single Co atom on unsupported single-vacancy (SV) graphene, one C removed and the 3 vacancy-edge atoms exchanged for N, where it lands / r²SCAN+rVV10 (remark: the spin state depends on the k-mesh) / Hirshfeld magnetic moment of Co 1.99 Bohr magnetons / total spin magnetic moment 2 Bohr magnetons